Computed values

alpha-quartz SiO2 (space group #154), H_{i}-C_{O} associate, charge 0, C1 symmetry, atom: the defect's C, with 1 H and 2 Si as neighbours by r²SCAN -> on-site force constant along the stiffest axis (all other atoms fixed) 45.7 eV/Å², second-largest eigenvalue of the single-atom Hessian (all other atoms frozen) 41.9 eV/Å², on-site force constant along the softest direction (all other atoms fixed) 7.35 eV/Å²